Task: estimate the r2SCAN shifted to the HSE06 gap result for K2RaAm2O7 [I4/mmm].
Answer: refractive index perpendicular to the c axis at 589 nm 2.19 and refractive index n in the crystallographic c direction at λ = 589 nm 2.23

Task: estimate the r2SCAN meta-GGA result for Ba₃Sr₆Ca [P2₁/m, No. 11].
Answer: electron occupation of the 5p subshell per barium atom 6.0 and DOS-weighted average of E − E_F over occupied Ba 5p states -14.57 eV

Q: What does r2SCAN meta-GGA give for YCu2Ga3 [P6/mmm]?
A: The cell volume per atom is 16.1 A^3/atom.

Task: estimate the r2SCAN meta-GGA result for SrPd₂Al₅ [Immm, No. 71].
Answer: elastic stiffness constant C44 44.3 GPa, elastic stiffness constant C55 47.8 GPa and elastic stiffness constant C66 61.2 GPa